At the derived from HSE06, and from the study of self-trapping (r2SCAN, with the carrier's self-interaction removed), with any spin-orbit correction level, Sr6CaZr(BO3)6 (space group R-3) shows a computed separation of the self-trapped hole level from the CBM (any SOC correction included in the gap) of 3.55 eV. According to derived from HSE06, and from the study of self-trapping (r2SCAN+rVV10, with the carrier's self-interaction removed), with any spin-orbit correction, ZrP2O7 (space group No. 58) has a computed separation of the self-trapped hole level from the CBM (any SOC correction included in the gap) of 3.70 eV.